DFT (PBEsol) gives Hf_Ti in TiNi4Cu [F-43m] (1 in every 4 substituted) a substitution energy of -0.7 eV. DFT (PBEsol) gives Ga substituting for Hg in HgZn2SSe2 [P3m1] (1 in 4) a substitution energy of -0.3 eV.